Simulation summary

At the rev-vdW-DF2 level, *CH3CO → *CH3C + *O over Mo(321) shows a C-O bond length in the transition state (breaking bond) of 1.81 Å, an absolute value of the transition-state imaginary frequency, frozen slab of 454 1/cm, a net atomic Bader charges summed over the adsorbate in the transition state of -1.36 e and a ΔE_ZPE‡ for the forward reaction of -0.05 eV.

At the rev-vdW-DF2 level, *CH2CHCHCH2O → *CH2CHCHCH2 + *O over Ru(0001) shows a C-O bond length in the transition state (breaking bond) of 1.95 Å, an absolute value of the transition-state imaginary frequency, frozen slab of 441 1/cm, a net atomic Bader charges summed over the adsorbate in the transition state of -0.89 e and a ΔE_ZPE‡ for the forward reaction of -0.09 eV.

According to rev-vdW-DF2, the reaction CH3OH* → CH3* + OH* on Ir(211) has a C-O bond length in the transition state (breaking bond) of 2.13 Å, an absolute value of the transition-state imaginary frequency, frozen slab of 517 1/cm, a net atomic Bader charges summed over the adsorbate in the transition state of -0.12 e and a ΔE_ZPE‡ for the forward reaction of -0.13 eV.

At the rev-vdW-DF2 level, *CHCO → *CHC + *O over Rh(111) shows a C-O bond length in the transition state (breaking bond) of 1.90 Å, an absolute value of the transition-state imaginary frequency, frozen slab of 481 1/cm, a net atomic Bader charges summed over the adsorbate in the transition state of -0.89 e and a ΔE_ZPE‡ for the forward reaction of -0.06 eV.

According to rev-vdW-DF2, *CHC(O)CF2O → *CHC(CF2)O + *O over Cu(111) has a C-O bond length in the transition state (breaking bond) of 2.31 Å, an absolute value of the transition-state imaginary frequency, frozen slab of 220 1/cm, a net atomic Bader charges summed over the adsorbate in the transition state of -1.59 e and a ΔE_ZPE‡ for the forward reaction of -0.04 eV.